## Nb5Fe4Au (P4/mmm)
HSE06 results
remark: doubtful
magnetic moment: 0.55 Bohr magnetons per atom

## PtAgB2F8 (P-3m1)
SevenNet-l3i5 (machine-learned potential) results
cell volume per atom: 14.4 Å³/atom

## Fr2KI3 (P-3m1), P3m1 chemical order, 33% hetero-pairs
r²SCAN results
heat of formation: -1.82 eV atom⁻¹

## Mg2Cd4Se4TeS (Cm), on the lattice of Mg2Zn4Se4TeS
HSE06 results
remark: doubtful: a control may not isolate what it is meant to, or may not be quite as described
theoretical smallest direct gap: 2.103 eV
hole effective mass mh* harmonically averaged over directions: 0.465 m_0